{"formula": "amorphous HfO2 with 6.7 OH per nm², carrying the product of Ru(tmm)(CO)3 → Ru(tmm)(CO)2* + CO", "case": "H2 adsorbed, supercell area of 1.19 nm²", "xc": "HSE06-D3(BJ)//r²SCAN+rVV10", "remark": "not checked against measurements; one patch of a glass that a learned potential made", "molecular E_ads, negative for exothermic adsorption [eV]": -0.16}
{"formula": "clean Ru(0001)", "case": "Hf(NO3)4 adsorbed on a full inhibitor layer of (dimethylamino)trimethylsilane (bound by SiMe3(NMe2) → SiC5H14N* + ½ H2; 1.9 per nm²), supercell area of 1.57 nm²", "xc": "r²SCAN+rVV10", "remark": "not checked against measurements; it binds more strongly between the inhibitors; the adsorbed precursor is ionized, so this holds only at about one per cell", "molecular E_ads, negative for exothermic adsorption [eV]": -0.57}
{"formula": "clean (001) surface of C54-type TiSi2", "case": "tetrakis(dimethylamido)hafnium adsorbed on a full inhibitor layer of acetylacetone (enol) (bound by Hacac → C5H7O2* + H*; 2.6 per nm²), less one molecule per cell,, supercell area of 1.57 nm²", "xc": "optB88-vdW//r²SCAN+rVV10", "remark": "not checked against measurements; the slab has a lower form", "molecular E_ads, negative for exothermic adsorption [eV]": -2.40}
{"formula": "amorphous MoO3 with 4.1 OH/nm² (model of the native oxide on Mo)", "case": "H2 adsorbed, supercell area of 1.46 nm²", "xc": "ωB97M-V//r²SCAN+rVV10", "remark": "not checked against measurements; one patch of a glass that a learned potential made", "molecular E_ads, negative for exothermic adsorption [eV]": -0.12}
{"formula": "clean W(110)", "case": "MoCl5 adsorbed on a full inhibitor layer of methanesulfonic acid (bound by MeSO3H → CH3SO3* + ½ H2; 6.1 per nm²), less one molecule per cell,, supercell area of 1.48 nm²", "xc": "rev-vdW-DF2//r²SCAN+rVV10", "remark": "not checked against measurements", "molecular E_ads, negative for exothermic adsorption [eV]": -1.87}
{"formula": "amorphous Al2O3 with 7.2×10¹⁴ OH/cm²", "case": "trimethylaluminium adsorbed on a full inhibitor layer of aniline (bound by aniline + OH* → C6H6N* + H2O; 4.5 per nm²), supercell area of 1.11 nm²", "xc": "HSE06-D3(BJ)//r²SCAN+rVV10", "remark": "not checked against measurements; one patch of a glass that a learned potential made; the slab has a lower form", "molecular E_ads, negative for exothermic adsorption [eV]": -0.51}
{"formula": "amorphous SiO2 with 4.1×10¹⁴ OH/cm²", "case": "MoO2Cl2 adsorbed on a full inhibitor layer of methanesulfonic acid (bound by MeSO3H + OH* → CH3SO3* + H2O; 3.4 per nm²), less one molecule per cell,, supercell area of 1.45 nm²", "xc": "rev-vdW-DF2//r²SCAN+rVV10", "remark": "not checked against measurements; one patch of a glass that a learned potential made; the slab has a lower form", "molecular E_ads, negative for exothermic adsorption [eV]": -0.59}
{"formula": "amorphous Ta2O5 with 4.7 OH per nm²", "case": "HfCl4 adsorbed on a full inhibitor layer of ethanol (bound by EtOH + OH* → C2H5O* + H2O; 4.7 per nm²), 1.27 nm² cell", "xc": "r²SCAN+rVV10", "remark": "not checked against measurements; one patch of a glass that a learned potential made; the slab has a lower form", "molecular E_ads, negative for exothermic adsorption [eV]": -0.44}